First-principles data

When WTaSTe3 (Pm, monoclinic) is calculated with WC, the density of states within about 0.4 eV of the Fermi level is 0.448 states/eV per atom. We ran WC on TaWMoP3 (P3m1) and found that its density of states within about 0.4 eV of the Fermi level is 0.414 states/eV per atom. We ran PBE+D3(BJ) on a sheet of Cu3SnO4 and found that its density of states within about 0.4 eV of the Fermi level is 0.425 states/eV per atom. We ran PBE on a substitutional N impurity at the O site (N_{O}) (site 3 of 4) in Re2MoO9 (Cmmm, orthorhombic) (on 1 of 18 sublattice sites) and found that its density of states within about 0.4 eV of the Fermi level is 0.245 states/eV per atom.